Calculated properties

Calculations on wurtzite AlN with Zn on 12.5% of the cation sites and Si on 12.5% of the cation sites (stress-free, one quasi-random Al36Zn6Si6N48 cell, single domain) with DFT-r2SCAN (remark: the same calculation in r2SCAN+rVV10 missed its lab check) yield a piezoelectric coefficient d33 of 4.2 pm/V, a piezoelectric coefficient d31 of -1.9 pm/V, a piezoelectric coefficient d15 of -2.7 pm/V and a d33,f with in-plane substrate clamping, along c of 3.20 pm/V.
With DFT-r2SCAN, we obtain for (Ca, Zr)-codoped w-Al0.75Sc0.25N with Ca on 4.17% and Zr on 4.17% of cation sites (stress-free, one quasi-random Al32Sc12Zr2Ca2N48 cell, single domain) (remark: the same calculation in r2SCAN+rVV10 missed its lab check) a piezoelectric coefficient d33 of 16.8 pm/V, a piezoelectric coefficient d31 of -6.4 pm/V, a piezoelectric coefficient d15 of -3.1 pm/V and a d33,f with in-plane substrate clamping, along c of 9.79 pm/V.
With DFT (LDA), we obtain for (Ca, Si)-codoped w-GaN with Ca on 4.17% and Si on 4.17% of cation sites (stress-free, one quasi-random Ga44Ca2Si2N48 cell, single domain) (remark: the same calculation in r2SCAN+rVV10 missed its lab check) a piezoelectric coefficient d33 of 3.1 pm/V, a piezoelectric coefficient d31 of -1.6 pm/V, a piezoelectric coefficient d15 of -3.8 pm/V and a d33,f with in-plane substrate clamping, along c of 2.21 pm/V.
With DFT-r2SCAN, we obtain for (Ca, Zr)-codoped w-GaN with Ca on 16.7% and Zr on 16.7% of cation sites (stress-free, one quasi-random Ga32Ca8Zr8N48 cell, single domain) (remark: the same calculation in r2SCAN+rVV10 missed its lab check) a piezoelectric coefficient d33 of 11.5 pm/V, a piezoelectric coefficient d31 of -5.1 pm/V, a piezoelectric coefficient d15 of -4.4 pm/V and a d33,f with in-plane substrate clamping, along c of 6.37 pm/V.
Calculations on O-doped wurtzite GaN with O on 12.5% of anion sites and charge-compensating vacancies on 4.17% of cation sites (stress-free, Ga46N42O6 cell, single domain) with DFT (LDA) (remark: the same calculation in r2SCAN+rVV10 missed its lab check) yield a piezoelectric coefficient d33 of 3.1 pm/V, a piezoelectric coefficient d31 of -1.7 pm/V, a piezoelectric coefficient d15 of -3.8 pm/V and a d33,f with in-plane substrate clamping, along c of 2.25 pm/V.
With DFT (LDA), we obtain for Hf0.5Zr0.5O2 in the polar orthorhombic Pca2_1 structure with Al replacing 6.25% and Ge replacing 3.12% of the cations, charge-balanced by vacancies on 1.56% of the O sites (stress-free, one quasi-random Zr15Hf14Al2GeO63 cell, single domain, axis 1 the long one and 3 along the polarization as counted from fluorite) (remark: not checked against measurements; uncertain, as one strain is very soft) a piezoelectric coefficient d33 of -2.0 pm/V, a piezoelectric coefficient d31 of -1.8 pm/V, a piezoelectric coefficient d32 of -2.6 pm/V, a piezoelectric coefficient d15 of -2.9 pm/V and a piezoelectric coefficient d24 of 14.1 pm/V.
Calculations on (Mg, Ge)-codoped w-GaN with Mg on 8.33% and Ge on 8.33% of cation sites (stress-free, one quasi-random Ga40Mg4Ge4N48 cell, single domain) with DFT-PBEsol (remark: the same calculation in r2SCAN+rVV10 missed its lab check) yield a piezoelectric coefficient d33 of 3.1 pm/V, a piezoelectric coefficient d31 of -1.6 pm/V, a piezoelectric coefficient d15 of -3.5 pm/V and a d33,f with in-plane substrate clamping, along c of 2.23 pm/V.
Calculations on the polar Pca2₁ phase of Hf0.5Zr0.5O2 with 3.12 cat.% Sr and compensating vacancies on 1.56% of O sites (stress-free, one quasi-random Zr16Hf15SrO63 cell, single domain, axis 1 the long one and 3 along the polarization as counted from fluorite) with DFT-PBEsol (remark: not checked against measurements) yield a piezoelectric coefficient d33 of -2.3 pm/V, a piezoelectric coefficient d31 of -1.9 pm/V, a piezoelectric coefficient d32 of -3.0 pm/V, a piezoelectric coefficient d15 of -2.9 pm/V, a piezoelectric coefficient d24 of 7.9 pm/V and a d33,f with in-plane substrate clamping, along c of -3.88 pm/V.
With DFT-HSE06, we obtain for Hf0.5Zr0.5O2 in the polar orthorhombic Pca2_1 structure with La replacing 12.5% and Si replacing 6.25% of the cations, charge-balanced by vacancies on 3.12% of the O sites (stress-free, one quasi-random Hf13Zr13La4Si2O62 cell, single domain, axis 1 the long one and 3 along the polarization as counted from fluorite) (remark: not checked against measurements; the polar phase is strongly distorted; functionals disagree widely) a piezoelectric coefficient d33 of 4.4 pm/V and a d33,f with in-plane substrate clamping, along c of 1.70 pm/V.
Calculations on polar o-HfO2 (Pca21) with 12.5% Al on the cation sublattice, 3.12% compensating vacancies on the O sublattice and sequential dopant filling of neighboring cation planes normal to the a axis (stress-free, Hf28Al4O62 cell, single domain, axis 1 the long one and 3 along the polarization as counted from fluorite) with DFT (LDA) (remark: not checked against measurements; uncertain, as one strain is very soft) yield a piezoelectric coefficient d33 of -9.4 pm/V, a piezoelectric coefficient d31 of -9.9 pm/V, a piezoelectric coefficient d32 of -2.6 pm/V, a piezoelectric coefficient d15 of -16.8 pm/V and a piezoelectric coefficient d24 of 6.6 pm/V.
Calculations on Lu-doped wurtzite Al0.75Sc0.25N with Lu on 8.33% of cation sites (stress-free, one quasi-random Al32Sc12Lu4N48 cell, single domain) with DFT-HSE06 (remark: the same calculation in r2SCAN+rVV10 missed its lab check) yield a piezoelectric coefficient d33 of 19.6 pm/V, a piezoelectric coefficient d31 of -7.3 pm/V, a piezoelectric coefficient d15 of -2.6 pm/V and a d33,f with in-plane substrate clamping, along c of 10.99 pm/V.
With DFT (LDA), we obtain for polar orthorhombic (Pca21) ZrO2 with Nb on 12.5% of the cation sites and N on 6.25% of the anion sites (stress-free, one quasi-random Zr28Nb4O60N4 cell, single domain, axis 1 the long one and 3 along the polarization as counted from fluorite) (remark: not checked against measurements) a piezoelectric coefficient d33 of -2.5 pm/V, a piezoelectric coefficient d31 of -1.5 pm/V, a piezoelectric coefficient d32 of -2.9 pm/V, a piezoelectric coefficient d15 of -3.1 pm/V, a piezoelectric coefficient d24 of 9.8 pm/V and a d33,f with in-plane substrate clamping, along c of -4.08 pm/V.
Calculations on (Mg, Hf)-codoped w-GaN with Mg on 8.33% and Hf on 8.33% of cation sites (stress-free, one quasi-random Ga40Mg4Hf4N48 cell, single domain) with DFT-PBEsol (remark: the same calculation in r2SCAN+rVV10 missed its lab check) yield a piezoelectric coefficient d33 of 5.7 pm/V, a piezoelectric coefficient d31 of -2.5 pm/V, a piezoelectric coefficient d15 of -3.6 pm/V and a d33,f with in-plane substrate clamping, along c of 4.03 pm/V.
Calculations on Y-doped wurtzite AlN with Y on 8.33% of cation sites (stress-free, one quasi-random Al44Y4N48 cell, single domain) with DFT-HSE06 (remark: the same calculation in r2SCAN+rVV10 missed its lab check) yield a piezoelectric coefficient d33 of 7.6 pm/V, a piezoelectric coefficient d31 of -3.1 pm/V, a piezoelectric coefficient d15 of -3.1 pm/V and a d33,f with in-plane substrate clamping, along c of 5.35 pm/V.
With r2SCAN+rVV10, we obtain for La,W-codoped polar orthorhombic ZrO2 (Pca2₁) with 6.25% La and 3.12% W on the cation sites (stress-free, one quasi-random Zr29La2WO64 cell, single domain, axis 1 the long one and 3 along the polarization as counted from fluorite) (remark: not checked against measurements) a piezoelectric coefficient d33 of -3.5 pm/V, a piezoelectric coefficient d31 of -4.9 pm/V, a piezoelectric coefficient d32 of -2.6 pm/V, a piezoelectric coefficient d15 of -3.8 pm/V, a piezoelectric coefficient d24 of 8.8 pm/V and a d33,f with in-plane substrate clamping, along c of -5.77 pm/V.
With DFT-r2SCAN, we obtain for (Ca, Si)-codoped w-GaN with Ca on 25% and Si on 25% of cation sites (stress-free, one quasi-random Ga24Ca12Si12N48 cell, single domain) (remark: the same calculation in r2SCAN+rVV10 missed its lab check) a piezoelectric coefficient d33 of 7.0 pm/V, a piezoelectric coefficient d31 of -2.9 pm/V, a piezoelectric coefficient d15 of -2.6 pm/V and a d33,f with in-plane substrate clamping, along c of 4.70 pm/V.